Rb2NaRhF6 (space group Fm-3m) by r2SCAN shifted to the HSE06 gap => long-wavelength refractive index 1.53, clamped-ion dielectric permittivity ε(∞) 2.36, n(589 nm) 1.55, Abbe value 67, photon energy hν at the 1 per micron onset of direct absorption 4.85 eV, computed onset–gap separation (E_onset − E_gap) 0.36 eV
Fe1 H2 Li1 O6 P2 (space group #122) by r2SCAN+U shifted to the HSE06 gap => long-wavelength refractive index 1.68, clamped-ion dielectric permittivity ε(∞) 2.81, n(589 nm) 1.71, optical birefringence (λ → ∞) 0.008, double refraction for 589 nm light 0.007, Abbe value 27
thallium manganese actinium chloride (Tl2MnAcCl8) (space group #2) by r2SCAN+U+rVV10 shifted to the HSE06 gap => long-wavelength refractive index 2.02, clamped-ion dielectric permittivity ε(∞) 4.06, n(589 nm) 2.15, optical birefringence (λ → ∞) 0.227, double refraction for 589 nm light 0.434, photon energy hν at the 1 per micron onset of direct absorption 1.92 eV
Cu1 H1 O4 P1 (space group #148) by r2SCAN shifted to the HSE06 gap => long-wavelength refractive index 1.61, clamped-ion dielectric permittivity ε(∞) 2.61, n(589 nm) 1.64, optical birefringence (λ → ∞) 0.025, double refraction for 589 nm light 0.029, Abbe value 37
Br1 Ca1 Cl2 Tl1 (space group #63) by r2SCAN shifted to the HSE06 gap + SOC => long-wavelength refractive index 1.93, clamped-ion dielectric permittivity ε(∞) 3.73, n(589 nm) 1.99, optical birefringence (λ → ∞) 0.043, double refraction for 589 nm light 0.055, Abbe value 24
Bi2 S5 Te1 (space group #63) by r2SCAN shifted to the HSE06 gap + SOC => long-wavelength refractive index 3.92, clamped-ion dielectric permittivity ε(∞) 15.3, n(589 nm) 3.48, optical birefringence (λ → ∞) 2.114, double refraction for 589 nm light 0.487, photon energy hν at the 1 per micron onset of direct absorption 0.78 eV
Cl2 I1 Li6 N1 (space group #12) by r2SCAN shifted to the HSE06 gap => long-wavelength refractive index 1.80, clamped-ion dielectric permittivity ε(∞) 3.26, n(589 nm) 1.86, optical birefringence (λ → ∞) 0.049, double refraction for 589 nm light 0.057, Abbe value 20
lithium manganese hydride (Li2MnH5) (space group #31) by r2SCAN shifted to the HSE06 gap => long-wavelength refractive index 2.95, clamped-ion dielectric permittivity ε(∞) 8.69, n(589 nm) 2.64, optical birefringence (λ → ∞) 0.726, double refraction for 589 nm light 0.908, photon energy hν at the 1 per micron onset of direct absorption 1.51 eV
C1 Cl18 Na1 W6 (space group #1) by r2SCAN+U+rVV10 shifted to the HSE06 gap => long-wavelength refractive index 2.35, clamped-ion dielectric permittivity ε(∞) 5.54, n(589 nm) 2.32, optical birefringence (λ → ∞) 0.122, double refraction for 589 nm light 0.233, photon energy hν at the 1 per micron onset of direct absorption 1.07 eV
LiZnGaF6 (space group P42nm) by r2SCAN shifted to the HSE06 gap => long-wavelength refractive index 1.46, clamped-ion dielectric permittivity ε(∞) 2.12, n(589 nm) 1.46, optical birefringence (λ → ∞) 0.021, double refraction for 589 nm light 0.022, Abbe value 100
Al2BiAs (space group I-42d) by r2SCAN shifted to the HSE06 gap + SOC => long-wavelength refractive index 3.33, clamped-ion dielectric permittivity ε(∞) 11.1, n(589 nm) 4.19, optical birefringence (λ → ∞) 0.013, double refraction for 589 nm light 0.035, photon energy hν at the 1 per micron onset of direct absorption 1.27 eV
La3 N1 O1 Te2 (space group #62) by r2SCAN+rVV10 shifted to the HSE06 gap => long-wavelength refractive index 2.64, clamped-ion dielectric permittivity ε(∞) 6.96, n(589 nm) 3.03, optical birefringence (λ → ∞) 0.037, double refraction for 589 nm light 0.393, photon energy hν at the 1 per micron onset of direct absorption 2.17 eV
cesium gold carbide (CsAuC2) (space group #123) by r2SCAN shifted to the HSE06 gap + SOC => long-wavelength refractive index 1.96, clamped-ion dielectric permittivity ε(∞) 3.83, n(589 nm) 2.11, optical birefringence (λ → ∞) 0.663, double refraction for 589 nm light 0.929, photon energy hν at the 1 per micron onset of direct absorption 2.63 eV
MgMn2V4O12 (space group C2) by r2SCAN+U shifted to the HSE06 gap => long-wavelength refractive index 2.14, clamped-ion dielectric permittivity ε(∞) 4.58, n(589 nm) 2.34, optical birefringence (λ → ∞) 0.062, double refraction for 589 nm light 0.184, photon energy hν at the 1 per micron onset of direct absorption 2.29 eV
LaTaRh2Sb2 (space group Pmn21) by r2SCAN shifted to the HSE06 gap => long-wavelength refractive index 4.12, clamped-ion dielectric permittivity ε(∞) 17.0, n(589 nm) 4.83, optical birefringence (λ → ∞) 0.121, double refraction for 589 nm light 0.391, photon energy hν at the 1 per micron onset of direct absorption 1.24 eV
K4AsH (space group C2/c) by r2SCAN+rVV10 shifted to the HSE06 gap => long-wavelength refractive index 2.37, clamped-ion dielectric permittivity ε(∞) 5.63, n(589 nm) 2.18, optical birefringence (λ → ∞) 0.216, double refraction for 589 nm light 0.428, photon energy hν at the 1 per micron onset of direct absorption 1.21 eV
rubidium sodium protactinium selenide (Rb2Na2PaSe4) (space group #12) by r2SCAN+rVV10 shifted to the HSE06 gap => long-wavelength refractive index 2.04, clamped-ion dielectric permittivity ε(∞) 4.14, n(589 nm) 2.11, optical birefringence (λ → ∞) 0.086, double refraction for 589 nm light 0.104, photon energy hν at the 1 per micron onset of direct absorption 2.94 eV
C7H14NNaO9P2 (space group #2) by r2SCAN+rVV10 shifted to the HSE06 gap => long-wavelength refractive index 1.64, clamped-ion dielectric permittivity ε(∞) 2.71, n(589 nm) 1.67, optical birefringence (λ → ∞) 0.145, double refraction for 589 nm light 0.164, Abbe value 36
Bi2OSe2 (space group Cmc21) by r2SCAN+rVV10 shifted to the HSE06 gap => long-wavelength refractive index 3.48, clamped-ion dielectric permittivity ε(∞) 12.1, n(589 nm) 4.50, optical birefringence (λ → ∞) 0.327, double refraction for 589 nm light 0.638, photon energy hν at the 1 per micron onset of direct absorption 1.90 eV
rubidium potassium cerium fluoride (Rb2KCeF6) (space group #14) by r2SCAN+U shifted to the HSE06 gap => long-wavelength refractive index 1.43, clamped-ion dielectric permittivity ε(∞) 2.04, n(589 nm) 1.44, optical birefringence (λ → ∞) 0.004, double refraction for 589 nm light 0.004, Abbe value 82
C14H10ClNO6 (space group #2) by r2SCAN+rVV10 shifted to the HSE06 gap => long-wavelength refractive index 1.80, clamped-ion dielectric permittivity ε(∞) 3.24, n(589 nm) 1.86, optical birefringence (λ → ∞) 0.553, double refraction for 589 nm light 0.633, Abbe value 18
zirconium titanium oxide (Zr5Ti7O24) (space group #3) by r2SCAN shifted to the HSE06 gap => long-wavelength refractive index 2.26, clamped-ion dielectric permittivity ε(∞) 5.09, n(589 nm) 2.32, optical birefringence (λ → ∞) 0.146, double refraction for 589 nm light 0.162, Abbe value 26
Na2CuAlP2 (space group Ibam) by r2SCAN shifted to the HSE06 gap => long-wavelength refractive index 2.81, clamped-ion dielectric permittivity ε(∞) 7.90, n(589 nm) 3.17, optical birefringence (λ → ∞) 0.207, double refraction for 589 nm light 0.348, photon energy hν at the 1 per micron onset of direct absorption 2.50 eV
C25H31O2Rh (space group #1) by r2SCAN+rVV10 shifted to the HSE06 gap => long-wavelength refractive index 1.77, clamped-ion dielectric permittivity ε(∞) 3.15, n(589 nm) 1.82, optical birefringence (λ → ∞) 0.193, double refraction for 589 nm light 0.230, Abbe value 23
Cs1 O1 Rb1 S1 Se1 Si1 (space group #12) by r2SCAN+rVV10 shifted to the HSE06 gap => long-wavelength refractive index 1.82, clamped-ion dielectric permittivity ε(∞) 3.32, n(589 nm) 1.87, optical birefringence (λ → ∞) 0.173, double refraction for 589 nm light 0.200, Abbe value 25
SrReO3 (space group C2/m) by r2SCAN shifted to the HSE06 gap => long-wavelength refractive index 2.27, clamped-ion dielectric permittivity ε(∞) 5.16, n(589 nm) 2.47, optical birefringence (λ → ∞) 0.365, double refraction for 589 nm light 0.595, photon energy hν at the 1 per micron onset of direct absorption 2.27 eV
barium gold arsenide (Ba2AuAs) (space group #160) by r2SCAN+rVV10 shifted to the HSE06 gap => long-wavelength refractive index 3.13, clamped-ion dielectric permittivity ε(∞) 9.81, n(589 nm) 3.80, optical birefringence (λ → ∞) 0.299, double refraction for 589 nm light 1.620, photon energy hν at the 1 per micron onset of direct absorption 1.21 eV
lanthanum copper tin selenide (LaCuSnSe3) (space group #11) by r2SCAN+rVV10 shifted to the HSE06 gap => long-wavelength refractive index 3.09, clamped-ion dielectric permittivity ε(∞) 9.53, n(589 nm) 3.67, optical birefringence (λ → ∞) 0.083, double refraction for 589 nm light 0.138, photon energy hν at the 1 per micron onset of direct absorption 1.95 eV
Cu6OF11 (space group P1) by r2SCAN shifted to the HSE06 gap => long-wavelength refractive index 2.01, clamped-ion dielectric permittivity ε(∞) 4.03, n(589 nm) 2.43, optical birefringence (λ → ∞) 0.065, double refraction for 589 nm light 0.251, photon energy hν at the 1 per micron onset of direct absorption 2.17 eV
Cl1 Cu1 S2 (space group #14) by r2SCAN+rVV10 shifted to the HSE06 gap => long-wavelength refractive index 2.67, clamped-ion dielectric permittivity ε(∞) 7.14, n(589 nm) 3.65, optical birefringence (λ → ∞) 0.760, double refraction for 589 nm light 2.019, photon energy hν at the 1 per micron onset of direct absorption 1.90 eV
K1 P3 Si2 (space group #15) by r2SCAN shifted to the HSE06 gap => long-wavelength refractive index 2.74, clamped-ion dielectric permittivity ε(∞) 7.51, n(589 nm) 3.03, optical birefringence (λ → ∞) 0.016, double refraction for 589 nm light 0.030, photon energy hν at the 1 per micron onset of direct absorption 2.49 eV
Na3Sc2MoO6 (space group C2/m) by r2SCAN+U shifted to the HSE06 gap => long-wavelength refractive index 1.98, clamped-ion dielectric permittivity ε(∞) 3.94, n(589 nm) 2.04, optical birefringence (λ → ∞) 0.143, double refraction for 589 nm light 0.165, Abbe value 24